Computed values

Within r2SCAN+D4, BiLaTe in #129 is found to have a density of 8.05 g cm⁻³, an E_compound − E_competing phases of -85 meV per atom and an electronic DOS g(EF) of 0.13 per eV per atom. Within r²SCAN, WV3 in #225 is found to have a bulk modulus of 189 GPa. LiSiBS4 in I-4 was studied in r2SCAN+rVV10, where its bulk modulus equals 53 GPa. Within r²SCAN, a (111)-oriented surface of PaAcO4 in #141 is found to have a surface energy per unit area of 0.80 J/m^2. Within r2SCAN with the coupling to phonons, Ti3S4 in P63/m (spin-orbit: if heavy) is found to have an electronic heat capacity coefficient calculated with r2SCAN, after any correction for spin-orbit interaction of 5.41 mJ/(mol K²). PtGeS in #29 was studied in DD-RSH-CAM with spin-orbit coupling, where its calculated energy by which the lowest direct gap exceeds the band gap with the DD-RSH-CAM functional equals 0.55 eV. Within r²SCAN, Zr2ScC3 in #164 is found to have a formation enthalpy of -0.66 eV atom⁻¹. ThCu2O4 in #88 was studied in r2SCAN+U, where its net magnetic moment μ equals 0.00 μB per atom.